{"formula": "AlSe", "sg": "C2/m, no. 12", "xc": "r2SCAN+D3(BJ)", "lowest ω_opt(Γ) (< 0 if imaginary) [cm^-1]": 116.2}
{"formula": "BiSbTe3", "case": "2D form", "xc": "PBE", "lowest ω_opt(Γ) (< 0 if imaginary) [cm^-1]": 32.39}
{"formula": "hcp Li", "case": "[11-20], [1-100] shear strain component = +5.4%", "xc": "PBE", "lowest ω_opt(Γ) (< 0 if imaginary) [cm^-1]": 104.5}
{"formula": "In3GaAlN5", "sg": "Cm, no. 8", "xc": "SevenNet-l3i5 (machine-learned potential)", "lowest ω_opt(Γ) (< 0 if imaginary) [cm^-1]": 94.98}